Computed values

BiMnVO5 in P-1 / DFT (r2SCAN) / formation energy -2.1 eV atom⁻¹
NdNi2Si in Cmcm / DFT (r2SCAN) / formation energy -0.6 eV atom⁻¹
Cs2CaTe2 in Ibam / hybrid DFT (HSE06) / formation energy -1.4 eV atom⁻¹
Cu2VO3(AsO4) in P-1 / r2SCAN+U+rVV10 / formation energy -1.5 eV atom⁻¹